Computed values

Zr₃Pt₃ZnAl₂ (Amm2, No. 38) by HSE => density of states within about 0.2 eV of the Fermi energy 0.379 states/eV per atom
Ba₂PdGa₂, (001)-oriented film, about 11 Å thick, orientation given in the ordered crystal's axes, with indium in place of the outermost gallium by r²SCAN => density of states within about 0.2 eV of the Fermi energy 0.813 states/eV per atom
RuCuGa₂ (P4/mmm, No. 123), (110) slab, slab thickness = 4.4 Å by LDA (VWN) => density of states within about 0.2 eV of the Fermi energy 0.621 states/eV per atom
YWC₂ (Pnma, No. 62), (110) slab, slab thickness = 4.3 Å by r²SCAN => density of states within about 0.2 eV of the Fermi energy 0.281 states/eV per atom
ScRhCuSi₂ (I-4m2, No. 119), (100) slab, slab thickness = 3.8 Å by HISS => density of states within about 0.2 eV of the Fermi energy 0.441 states/eV per atom
CaMg₂Cu₄, (100)-oriented film, about 8 Å thick, orientation given in the ordered crystal's axes, with nickel in place of the outermost copper by r²SCAN (remark: doubtful) => density of states within about 0.2 eV of the Fermi energy 0.649 states/eV per atom
PdSn (P63/mmc), (10-10) surface, 10.6 Å film by N12 => density of states within about 0.2 eV of the Fermi energy 0.529 states/eV per atom
La₄YGa₅ (P4/mmm, No. 123), (110) slab, slab thickness = 7.8 Å by r2SCAN+SOC => density of states within about 0.2 eV of the Fermi energy 1.044 states/eV per atom
CaMg₂Cu₂ (C2/m, No. 12), (010) slab, slab thickness = 8.1 Å by GGA-PBEsol => density of states within about 0.2 eV of the Fermi energy 0.529 states/eV per atom
NbMoSi (Pnma, No. 62), (001) slab, slab thickness = 16.1 Å by vdW-DF-cx => density of states within about 0.2 eV of the Fermi energy 0.814 states/eV per atom
ordered Ba₀.₅Sr₀.₂₅Ca₀.₂₅ (F-43m, No. 216), (110) slab, slab thickness = 16.6 Å by HSE (remark: doubtful) => density of states within about 0.2 eV of the Fermi energy 1.247 states/eV per atom
Ba₃Ag₂Sn₂ (C2/m, No. 12), (001) slab, slab thickness = 7.8 Å by r²SCAN => density of states within about 0.2 eV of the Fermi energy 0.738 states/eV per atom
ZrVTe₄ (P2/m, No. 10), nanosheet, 1L by rVV10 (remark: doubtful) => density of states within about 0.2 eV of the Fermi energy 0.589 states/eV per atom, spin polarization near the Fermi level 64.54 %
NbCo₃Al₂ (P4/mmm, No. 123), (101) slab, slab thickness = 10.6 Å by HSE => density of states within about 0.2 eV of the Fermi energy 0.315 states/eV per atom
MoNi₂Zn (P4/mmm, No. 123), (110) slab, slab thickness = 11.1 Å by r²SCAN => density of states within about 0.2 eV of the Fermi energy 0.687 states/eV per atom
WCoGe (P-62m, No. 189) by HSE12s => density of states within about 0.2 eV of the Fermi energy 0.483 states/eV per atom, spin polarization near the Fermi level -15.81 %, largest single-site spin moment (m_max) 1.846 μ_B